DFT results

We ran HSE06 on a (10-10)-oriented TaNiGa surface [P-62m, No. 189] (21.7 Å thick film) and found that its theoretical band gap is 0.00 eV.